Calculations on interstitial H near the GeO2/Ge(001) interface (4.2 Å into Ge, measured from interface 1, 2 Ge bonds (q = +1), 1 Ge bonds (q = -1)) with DFT (r2SCAN) (remark: one site in one model; a metastable level in HSE06; its rebonding leaves an atom further out short of a bond; the same calculation in HSE06 missed its lab check) yield a trap energy ET − EV for the 0/-1 transition, referenced to the Ge valence band of 0.23 eV.
With hybrid DFT (HSE06), we obtain for O vacancy close to the Ge(001)/Al2O3 interface (3.4 Å into amorphous Al2O3 from interface 2, the lower (001) face of Ge against Al2O3, site bonded to 3 Al) (remark: one site in one model; one charge is only metastable; a nearby site is lower; a lower state of another sort isn't counted; includes a wider rearrangement of the stack; not converged with the cell's size; this method missed its lab check) a trap energy ET − EV for the +1/0 transition, referenced to the Ge valence band of 0.78 eV, a trap level depth Ec − Et for the +1/0 transition, relative to Ec of germanium of -0.11 eV, a (+1/0) charge transition level above the a-Al2O3 VBM of 3.04 eV and an EC − Et (+1/0, a-Al2O3) of 2.40 eV.